DFT results

amorphous InGaZnO4 with a low mass density of 4.75 g cm⁻³, O atom (neighbours Zn at 1.96 Å (which has 3 O), In at 2.09 Å (5 O), In at 2.12 Å (5 O); 3.19 Å from the defect) at interstitial H (charge -1; as H on metal; nearest metals Zn at 1.6 Å, Zn at 1.7 Å, Ga at 3.7 Å, In at 3.8 Å and Zn at 3.9 Å) | HSE06 on r2SCAN geometries (remark: such values missed their lab check; a learned potential made the glass; usually not the lowest form at this charge; includes a lasting rearrangement of the glass) | C_Q (e²qQ/h) of ¹⁷O 4.32 MHz | ηQ 0.66
free pair of neutral fluorine and chlorine atoms, lowest-energy spin-unrestricted solution found | scalar-relativistic LDA (remark: unlike r2SCAN's) | difference between the numbers of majority- and minority-spin electrons at 0.2 Å 0.00 | difference between the numbers of majority- and minority-spin electrons at 0.25 Å 0.00 | difference between the numbers of majority- and minority-spin electrons at 0.35 Å 0.00
gaseous InCp, name: (cyclopentadienyl)indium | ωB97M-V//ωB97X-D3(BJ) | energy of the optimised cation relative to the vertically ionised molecule -0.56 eV
gas-phase dissociative electron attachment e⁻ + RuCpCl(CO)2 → RuCpCl(CO)⁻ + CO | PBE0-D3(BJ)//ωB97X-D3(BJ) (remark: not checked against measurements) | 0 K thermochemical threshold energy -0.07 eV
wurtzite GaN with Y on 33.3% of the cation sites, stress-free, one quasi-random Ga32Y16N48 cell, lowest unconstrained path found for polarization reversal in 48 formula units | DFT (PBEsol) (remark: not checked against measurements) | polarisation switching barrier 51.1 meV per formula unit
NiAl (space group Pm-3m), (211) surface, 16.3 Å slab, relaxed in the 1×1 cell, cut between atomic planes 1.17 Å apart, with Ni and Al outermost on both sides, for the outermost Al atom | r2SCAN meta-GGA | vertical shift from the bulk lattice site (positive towards the vacuum) -0.05 Å | displacement parallel to the surface from the ideal bulk site 0.08 Å | q_Bader 1.32 e | minimum Al-Ni distance 2.433 Å
gas-phase reaction Cr(CO)5(PF3) → Cr(CO)5 + PF3 | PBE0-D3(BJ) (remark: this method missed its lab check) | ΔH_diss(298 K) of the bond 174.6 kJ/mol | reaction entropy at 298 K and 1 bar 164 J/(mol K)
zinc-blende AlN co-doped with 8.33% Mg on the cation sublattice and 8.33% O on the anion sublattice, no applied stress, one SQS realization with cell contents Al44Mg4N44O4 | DFT (PBEsol) (remark: not checked against measurements) | lattice parameter a 4.394 Å
monoclinic ZrO2 (space group P21/c), Si on Zr's site, in its lowest form at each charge | HSE06 hybrid DFT (remark: the supercell may bias an open shell's anisotropy; not checked against measurements) | CTL (0/-1) referenced to the valence band edge, cell volume changed hydrostatically by -1.5% 4.814 eV | CTL (0/-1) referenced to the valence band edge, cell volume changed hydrostatically by +1.5% 4.764 eV | Fermi level above EV at which the stable charge state changes between 0 and -1, with -2% biaxial strain in the (001) plane 5.225 eV | Fermi level above EV at which the stable charge state changes between 0 and -1, with +2% biaxial strain in the (001) plane 4.526 eV | ε(0/-1) − E_VBM under [100] uniaxial stress at -1% strain 4.870 eV | ε(0/-1) − E_VBM under [100] uniaxial stress at +1% strain 4.686 eV
Sr5Sn3 (space group I4/mcm), r2SCAN structure | LAK + Boltzmann transport with a constant mean free path (remark: not checked against measurements; the structure isn't fully relaxed; its Fermi surface is small, so slight doping could change this greatly) | three-axis average of the transverse orbital MR at a field-mean free path product of 100 T nm 4.1 % | three-axis average of the transverse orbital MR at a field-mean free path product of 1000 T nm 150 % | orbital Δρ∥/ρ0 averaged over three axes at Bℓ = 100 T·nm 0.52 % | orbital Δρ∥/ρ0 averaged over three axes at Bℓ = 1000 T·nm 4.8 %
elementary step SiI4* + * → SiI3* + I* on tetragonal MoSi2(112) with Si termination | harmonic transition-state theory on RPBE//rev-vdW-DF2 (remark: an adsorbate has partly split; the saddle is mainly another motion than the bond's breaking) | log10 of the rate constant of the forward reaction in s⁻¹ at 200 °C 5.1 | log10 of the rate constant of the forward reaction in s⁻¹ at 300 °C 6.3 | log10 of the rate constant of the forward reaction in s⁻¹ at 400 °C 7.2
lone Mo adatom on a double pseudomorphic Pd layer supported on Mo(110) | RPBE (remark: not checked against measurements; the adatom is metastable, as it's lower once it enters or rearranges the surface; it may sink or react before it hops; the adatom is partly embedded, or the surface buckles under it; the added element's arrangement is assumed) | activation energy for adatom hopping along the easiest direction 0.652 eV